1. Hf2ZrC2 (space group R-3m), Sc_Zr center, on 1 of 7 sublattice sites: HSE06 mean density of states in a window of roughly ±0.4 eV centred on E_F 0.387 states/eV per atom
2. IrPt3Ge4 (space group Pm), V_Ge (q = 0) center (next to 1 Ir and 5 Pt), periodic cell with 32 atoms: HSE06 mean density of states in a window of roughly ±0.4 eV centred on E_F 0.197 states/eV per atom
3. TaNbCN (space group P3m1): HSE12s mean density of states in a window of roughly ±0.4 eV centred on E_F 0.308 states/eV per atom
4. Hf5GaSb3 (space group P63/mcm): HSEsol mean density of states in a window of roughly ±0.4 eV centred on E_F 0.318 states/eV per atom